Computed values

Compound & Space group & System & Functional & Remark & ΔE_sub [eV] \\
\hline
Mg2Ga5 & I4/mmm & In substituting for Mg, 1 in 12 & PET-OMat-S (machine-learned potential) & - & 0.80 \\
zirconium trisulfide & P21/m & C on the S site (C_{S}) (site 1 of 3), 1 out of 24 & rVV10 & - & 3.95 \\
Y2NiGe3 & P6/mmm & Pt on the Ni site (Pt_{Ni}), 1 out of 4 & r2SCAN & - & -0.79 \\
Ti3S5Te & P3m1 & Sb on the Te site (Sb_{Te}), 1 out of 4 & rVV10 & - & 0.72 \\
Sb2Se2Te & R-3m & Ag on the Sb site (Ag_{Sb}), 1 out of 14 & r2SCAN+D3(BJ) & doubtful & 0.64 \\
Ba2Pd4SnSb3 & C222 & Pt substituting for Pd (site 2 of 3), 1 in 12 & r2SCAN+rVV10 & - & 0.03 \\
BaCa2Mg & C2/m & Cs on the Ba site (Cs_{Ba}), 1 out of 8 & r2SCAN & - & 1.26 \\
Si6CGe5 & C222 & Al on the Si site (Al_{Si}) (next to 1 C), 1 out of 12 & PBEsol+D3 & doubtful: it includes the strain energy of another functional's geometry & 0.01 \\
ordered In0.6Al0.4As0.2Sb0.8 & C2 & Bi on the Sb site (Bi_{Sb}) (site 3 of 4), 1 out of 12 & LDA & doubtful: it includes the strain energy of another functional's geometry & 0.40 \\
ordered Sn0.2Si0.8 & C2/c & Bi on the Si site (Bi_{Si}) (site 2 of 4), 1 out of 24 & r2SCAN & doubtful & 1.17 \\
ScAgSnS4 & Imma & Se on the S site (Se_{S}) (next to 1 Ag, 1 Sc and 2 Sn), 1 out of 16 & PBEsol & - & 0.25 \\
RbH2OF & Pnma & Br on the F site (Br_{F}), 1 out of 8 & HSE06 & - & 2.35 \\